Within PET-OMat-S (machine-learned potential), the Ca2PtZn(010) surface (space group Amm2, orthorhombic) (8.4 Å film) is found to have a surface energy of 0.62 J/m^2. Within DFT (PBEsol), the Hf5Zr(11-20) surface (space group P-6m2, hexagonal) (9.5 Å film) is found to have a surface energy of 1.99 J/m^2. GeSi3 (space group Pmma) was studied in MACE-MPA-0 (machine-learned potential), where its atomic volume equals 21.0 Å3/atom. The (11-20) surface of In2GaP2Sb (space group P3m1) (8.5 Å film) was studied in DFT (PBE), where its E_vac − E_CBM equals 3.95 eV. A substitutional antimony impurity at the silicon site (SbSi) in zircon-type hafnium silicate (1 in 8) was studied in DFT (PBE), where its a equals 6.675 angstrom, its unit cell dimension c equals 6.141 angstrom, its average bond length at the dopant site (4 nearest neighbors) equals 1.959 angstrom and its change in average atomic volume equals 3.003 %. Within DFT (PBE), the (11-20) surface of InGa2As3 (space group P3m1) (4.2 Å film) is found to have an ionization energy of 5.22 eV. Within DFT (PBEsol), the Hf2Au(110) surface (space group I4/mmm, tetragonal) (9.1 Å film) is found to have a mean density of states in a window of roughly ±0.2 eV centred on E_F of 1.320 states/eV per atom. A sheet of InBiPCl (space group R3m, rhombohedral) (3 layers) was studied in PBE+D3 (remark: doubtful), where its work function φ equals 5.59 eV. Within DFT (PBE), indium(III) oxide (space group Pbca, orthorhombic) is found to have an a of 5.584 angstrom, a cell parameter along the b axis of 5.775 angstrom and a unit cell dimension c of 16.15 angstrom. A neutral oxygen vacancy (VO) (next to 1 Ag and 3 Fe) in AgInFe4O8 (space group I-4m2, tetragonal) (28-atom cell) was studied in DFT (PBEsol) (remark: doubtful: the moment doesn't fit the electron count, so bands are partly filled on this k-mesh), where its computed ε(lowest unoccupied) − ε(highest occupied) equals 0.000 eV. Within r²SCAN+D3(BJ), a neutral oxygen vacancy (VO) in copper(I) sulfate (space group Fddd, orthorhombic) (28-atom cell) is found to have a maximum change in position of a host atom of 0.281 angstrom. The (100) surface of CePt2Si2 (space group P4/nmm) (4.2 Å film) was studied in DFT (PBEsol), where its mean density of states in a window of roughly ±0.2 eV centred on E_F equals 1.716 states/eV per atom. Within r²SCAN+D3(BJ), 1T-NbSe2 (space group P-3m1) is found to have a mean density of states in a window of roughly ±0.4 eV centred on E_F of 0.521 states/eV per atom. Within DFT (PBE), a substitutional molybdenum impurity at the tantalum site (MoTa) in Li2TaNbO6 (space group R-3, rhombohedral) (1 in 4) is found to have a substitution energy of 3.65 eV. Within DFT (PBEsol), a (0001) film of Mg3Au (about 8 Å thick) is found to have a work function φ of 3.33 eV. Within SevenNet-0 (machine-learned potential), a neutral fluorine interstitial defect (F_i) in HfZr3S8 (space group P1, triclinic) (24-atom cell, from the pure elements) is found to have a defect formation enthalpy ΔH_f of -2.37 eV. the Nb3N5(001) surface (space group Cmcm, orthorhombic) (15.5 Å film) was studied in PW91, where its computed bandgap equals 0.88 eV. Experimentally, TiO2 (phase not stated) has an electron affinity of 4.1 eV (from conduction band minimum versus vacuum). the bronze-phase titanium dioxide(100) surface (17.3 Å film) was studied in HSE06 hybrid DFT, where its E_vac − E_CBM equals 4.06 eV. CoNiSi2 (space group Pmc21, orthorhombic) was studied in DFT (PBEsol), where its atomic volume equals 11.6 Å3/atom. Within HSE06 hybrid DFT, a substitutional phosphorus impurity at the selenium site (PSe) in ZrTiS3Se (space group P3m1, trigonal) (1 in 4) is found to have a computed ε(lowest unoccupied) − ε(highest occupied) of 0.000 eV. Within DFT (PBE), the VTaC2(110) surface (space group P4/mmm, tetragonal) (8.7 Å film) is found to have a surface energy of 1.31 J/m^2. Experimentally, BN (cubic, F-43m) has an electron affinity of -0.3 eV. A sheet of rhombohedral boron nitride (1 layer) was studied in r²SCAN+rVV10, where its E_vac − E_CBM equals 0.86 eV. Within PET-MAD-S 1.6 (machine-learned potential), the (001) surface of CaBi2 (space group Cmcm) (4.5 Å film) is found to have a surface energy of 0.49 J/m^2. Within revPBE+D3(BJ), a sheet of α-silver(II) fluoride (2 layers) is found to have a mean density of states in a window of roughly ±0.2 eV centred on E_F of 0.619 states/eV per atom.